DFT results

## Au(111)/Bi2Al4O9(010) interface
r2SCAN+rVV10 with HSE06 band edges results
remark: this method failed a lab check: a barrier's change between two metals on one substrate
electron barrier: 1.64 eV
hole barrier: 2.22 eV

## Im-3m Nb(100) on R-3m KLaO2(10-14)
r2SCAN+rVV10 with HSE06 band edges results
remark: this method failed a lab check: a barrier's change between two metals on one substrate
electron barrier: 0.987 eV
hole barrier: 4.14 eV

## Cmcm ZrSi2(021) on P21/c Ba2Bi2O5(10-1)
r2SCAN+rVV10 with HSE06 band edges results
remark: this method failed a lab check: a barrier's change between two metals on one substrate
electron barrier: 0.750 eV
hole barrier: 1.98 eV

## AlB2(10-12)/AgGaS2(101) interface
r2SCAN+rVV10 with HSE06 band edges results
remark: this method failed a lab check: a barrier's change between two metals on one substrate
electron barrier: 0.975 eV
hole barrier: 1.30 eV